{"compound": "rhombohedral ScSb3Te6", "space_group": "R-3m", "method": "r2SCAN+rVV10", "Sc c-axis RMS displacement at 298 K [Å]": 0.117, "rms vibrational amplitude of scandium in a direction perpendicular to c at 298 K [Å]": 0.106, "Sb c-axis RMS displacement at 298 K [Å]": 0.140, "rms vibrational amplitude of antimony in a direction perpendicular to c at 298 K [Å]": 0.115, "Te c-axis RMS displacement at 298 K [Å]": 0.113, "rms vibrational amplitude of tellurium in a direction perpendicular to c at 298 K [Å]": 0.109}